Simulation summary

With LAK on r²SCAN geometries, we obtain for a Ga atom (bonded to 4 O at 1.80 to 1.96 Å) in reduced-density amorphous InGaZnO4 (ρ = 5.24 g cm⁻³) (quenched sample no. 6, free of defects) (remark: such values missed their lab check; a learned potential made the glass) a ⁷¹Ga quadrupolar coupling constant C_Q of -25.0 MHz.